Simulation summary

Crystal  Symmetry  Case  Method  Remark  Result
WC  P-6m2  S trapped at a vacancy of C, S next to 6 W and 8 C  RPBE on rescaled r2SCAN geometries  not checked against measurements  vacancy trapping energy of interstitial sulfur neglecting zero-point energy (positive when trapping is favorable) 7.18 eV; zero-point-corrected vacancy binding energy E_bind of interstitial S (ZPE from r2SCAN, positive when binding is favorable) 7.18 eV
IrSi  Pnma  S at a vacancy trap on the Ir sublattice, S coordination: 4 Si + 1 Ir  r2SCAN+rVV10 on rescaled r2SCAN geometries  not checked against measurements  vacancy trapping energy of interstitial sulfur neglecting zero-point energy (positive when trapping is favorable) 2.38 eV; zero-point-corrected vacancy binding energy E_bind of interstitial S (ZPE from r2SCAN, positive when binding is favorable) 2.41 eV
Ta  Im-3m  bound vacancy–sulfur pair, sulfur with 5 Ta in its first coordination shell  r2SCAN+rVV10 on rescaled r2SCAN geometries  not checked against measurements  vacancy trapping energy of interstitial sulfur neglecting zero-point energy (positive when trapping is favorable) 2.67 eV; zero-point-corrected vacancy binding energy E_bind of interstitial S (ZPE from r2SCAN, positive when binding is favorable) 2.71 eV
TiAlN2  I41/amd  S trapped at a vacancy of Al, S next to 2 N, one Ti atom moved from its own site to a site of Al  r2SCAN+rVV10 on rescaled r2SCAN geometries  not checked against measurements; the small cell strains the interstitial, raising its energy; the lone vacancy reconstructs, with one Ti atom moved from its own site to a site of Al  vacancy trapping energy of interstitial sulfur neglecting zero-point energy (positive when trapping is favorable) 1.21 eV; zero-point-corrected vacancy binding energy E_bind of interstitial S (ZPE from r2SCAN, positive when binding is favorable) 1.22 eV
TaC  Fm-3m  S at a vacancy trap on the C sublattice, S coordination: 6 Ta + 12 C  RPBE on rescaled r2SCAN geometries  not checked against measurements; the small cell strains the interstitial, raising its energy  vacancy trapping energy of interstitial sulfur neglecting zero-point energy (positive when trapping is favorable) 5.52 eV; zero-point-corrected vacancy binding energy E_bind of interstitial S (ZPE from r2SCAN, positive when binding is favorable) 5.52 eV
MoN  Pnma  S at a vacancy trap on the N sublattice, S coordination: 6 Mo + 6 N  PBEsol on rescaled r2SCAN geometries  not checked against measurements; the small cell strains the interstitial, raising its energy  vacancy trapping energy of interstitial sulfur neglecting zero-point energy (positive when trapping is favorable) 4.12 eV; zero-point-corrected vacancy binding energy E_bind of interstitial S (ZPE from r2SCAN, positive when binding is favorable) 4.12 eV
TiC  Fm-3m  S at a vacancy trap on the Ti sublattice, S coordinated by 5 Ti and 6 C, host C displaced from the lattice sites  r2SCAN+rVV10 on rescaled r2SCAN geometries  not checked against measurements; the lowest interstitial has a host atom off its site, which may take a high barrier to reach; in the undisturbed crystal it would dissolve less, bind to vacancies much more strongly and perhaps move faster; the lone vacancy reconstructs, with host C displaced off the lattice sites  vacancy trapping energy of interstitial sulfur neglecting zero-point energy (positive when trapping is favorable) 3.84 eV; zero-point-corrected vacancy binding energy E_bind of interstitial S (ZPE from r2SCAN, positive when binding is favorable) 3.84 eV
RhSi  Pnma  S at a vacancy trap on the Si sublattice, S coordination: 6 Rh + 2 Si  r2SCAN  not checked against measurements  vacancy trapping energy of interstitial sulfur neglecting zero-point energy (positive when trapping is favorable) 5.34 eV; interstitial S–vacancy binding energy including zero-point energy (positive = attractive) 5.36 eV
TiSi2  Cmcm  S trapped at a vacancy of Si, the lowest of the inequivalent Si sites, S next to 8 Si and 4 Ti  RPBE on rescaled r2SCAN geometries  not checked against measurements; includes the vacancy's move to another kind of site  vacancy trapping energy of interstitial sulfur neglecting zero-point energy (positive when trapping is favorable) 4.30 eV; zero-point-corrected vacancy binding energy E_bind of interstitial S (ZPE from r2SCAN, positive when binding is favorable) 4.33 eV